Simulation summary

Within r2SCAN meta-GGA, a Mg dopant on a Ni site in NiMnN2 (space group I-42d) (1 out of 8) is found to have an a of 4.310 Å, a cell parameter along the c axis of 8.425 Å, an average bond length at the dopant site (4 nearest neighbors) of 2.024 Å and a relative change in mean atomic volume of 1.552 %.
Within SOGGA, the (100) surface of ScSeS (space group P-1) (14.9 Å film) (remark: doubtful: it includes the strain energy of another functional's geometry) is found to have a surface formation energy of 0.70 J m-2.
Within BEEF-vdW, a Sb dopant on a vanadium site in VCs2F6 (space group Fm-3m) (1 out of 4) is found to have a cell spin magnetic moment of 4 Bohr magnetons and a maximum local spin moment of 1.254 Bohr magnetons.
Sn2In3RhLa3 (10-10) (space group P-62m) (19.9 Å slab) was studied in PET-OMat-S (machine-learned potential), where its surface formation energy equals 0.65 J m-2.